Computed values

1. LiMnF3 (space group R3c): PBE crystallographic density D_x 3.42 g/cm³, energy relative to the most stable decomposition products 14 meV/atom, atomisation energy per atom 4.36 eV/atom
2. Na₂ScF₅ (space group Cmcm, #63): r2SCAN volume 16 Å^3/atom
3. NaLi2MgAlS4 (space group Cc): r²SCANh volume 19 Å^3/atom
4. Fe10Zn3Al3C2 (space group Pmm2): PBE volume 11 Å^3/atom